- C2PPbS2Ta4 in #187: r2SCAN magnetic moment per atom 0.00 μB/atom
- Au2InSc in #63: r2SCAN shear modulus μ 37 GPa, elastic modulus (E) 99 GPa
- Ba4P2S in #122: r2SCAN bulk modulus K 34 GPa
- HN12Ta12 in #187, without spin polarization: r2SCAN calculated density 14.89 g/cm^3, cohesive energy 7.45 eV/atom, N(EF) 0.074 per eV per atom
- Ca3CeAgV3O13 in P-1: r2SCAN+U average volume per atom 13.5 Å3/atom
- Cu2O2Zn in #152: r2SCAN calculated density 6.16 g/cm^3, energy above the convex hull of competing phases 130 meV per atom, cohesive energy 3.82 eV/atom
- Ti4O5 in Im-3m: r2SCAN calculated density 4.92 g/cm^3, cohesive energy 6.60 eV/atom, N(EF) 0.238 per eV per atom
- Bi10Pt26Sc5 in #79: r2SCAN bulk modulus K 66 GPa
- Cr2NbO3 (100) surface in #123: r2SCAN workfunction 4.60 eV
- Al2Se4Ta in #164: r2SCAN+rVV10 bulk modulus K 34 GPa
- GeHg6S8 in #111: evGW0 from r2SCAN minimum direct band gap (evGW0) 1.22 eV
- O11S4 in #1: r2SCAN+rVV10 EST (hole) 0.88 eV, depth of the in-gap state of the self-trapped hole 1.84 eV
- InO14Pt4Sc3 in #166: r2SCAN calculated density 8.59 g/cm^3, energy above the convex hull of competing phases 7 meV per atom, cohesive energy 5.43 eV/atom
- La3Sc2Ga3O12 garnet: r2SCAN calculated density 5.67 g/cm^3, energy above the convex hull of competing phases -36 meV per atom, cohesive energy 6.35 eV/atom
- BiO4Y in #13: derived from HSE06, and from the study of self-trapping (r2SCAN, with the carrier's self-interaction removed), with any spin-orbit correction calculated bandgap with any SOC correction, minus the depth of the hole polaron level 1.22 eV
- ZnP2 (zinc diphosphide) in #92: a search for surface states (r2SCAN) calculated part of the energy gap Eg taken up by surface states 0.00 eV, calculated extension of filled surface states into the gap from the valence band edge 0.00 eV, calculated intrusion of empty surface bands into the bulk gap 0.00 eV